Calculated properties

Within r2SCAN on r2SCAN+rVV10 geometries, a surface Rh atom (bonded to 9 Rh, and to S of the adsorbate; 0.1 Å above the adsorbate-free surface's top heavy atom; one of 2 alike) beside reacted BuSH (split into C4H9S (on Rh) and H (on Rh)) on bare (111)-oriented rhodium surface (adsorption density 1.01 nm⁻²) (remark: other products may be lower) is found to have a ground-state Bader charge of Rh of 0.01 e and a Bader atomic charge q(Rh) in the core-hole final state, hole charge counted of -0.10 e.